First-principles data

Crystal & System & Functional & Remark & Local s spin magnetization inside the PAW sphere [electrons] & Atomic p spin population (PAW sphere) [electrons] & Local d spin magnetization in the PAW sphere [electrons] \\
\hline
indium gallium oxide (amorphous, 1 In per 5 Ga) & Ga atom (neighbours O at 1.84, 1.87, 1.90 and 1.98 Å; nearest metal In at 2.96 Å; 4.84 Å from the defect) at an O vacancy holding one H (charge 0; as H on metal; the missing O was bonded to 3 Ga; nearest metals Ga at 1.6 Å, Ga at 1.9 Å, Ga at 2.3 Å, Ga at 3.4 Å and Ga at 3.6 Å) & LAK on r2SCAN geometries & a learned potential made the glass; this form is never the stable one in HSE06 & 0.003 & 0.003 & 0.005 \\